First-principles data

According to PBEsol on rescaled r2SCAN geometries, a free-standing wire, 1.3 nm across and running along [111], of RhSi (P2_13, #198) (84 atoms per repeat, as Rh42Si42, 300 K, current along the wire) (remark: not checked against measurements; partly reconstructed from the ideal cut) has a ballistic conductance of 1.97 G₀, a ballistic conductance per cross-sectional area of 0.115 ×10¹⁵ S/m², a ratio to the bulk's ballistic conductance per area of 1.12 and a ratio to the bulk's conductivity (at the same constant relaxation time) of 0.372.